Calculated properties

Al6 N8 Sn1 Zn1 (space group No. 6), [010] axis strained uniaxially by -1.5% by PBE => d_max from Al to its first coordination shell 1.958 Å, average transverse strain 0.352 %
Al1 As1 Ga1 Sb1 (space group No. 25), [100] axis strained uniaxially by +2% by PBE => d_max from Al to its first coordination shell 2.655 Å, average transverse strain -0.475 %
ordered In0.25Al0.75N (space group No. 6), (001) in-plane biaxial strain of +3% by PBE => d_max from Al to its first coordination shell 2.002 Å, out-of-plane strain normal to (001) -1.879 %
Al1 Ga2 Sb3 (space group No. 44), [100] axis strained uniaxially by +2% by PBE => d_max from Al to its first coordination shell 2.713 Å, average transverse strain -0.453 %
Al1 As2 Ga3 P2 (space group No. 8), [001] axis strained uniaxially by -0.75% by PBE => d_max from Al to its first coordination shell 2.471 Å, average transverse strain 0.169 %
Al2 Hf1 O6 Sr1 (space group No. 44) by PBE => d_max from Al to its first coordination shell 2.079 Å
YAlO3 (space group Imma), -0.75% uniaxial strain along [100] by r2SCAN => d_max from Al to its first coordination shell 1.912 Å, average transverse strain 0.155 %
NbRuCuAl (space group Pmmm), +2.4% biaxial strain in the (001) plane by r2SCAN => d_max from Al to its first coordination shell 2.692 Å, out-of-plane strain normal to (001) -1.609 %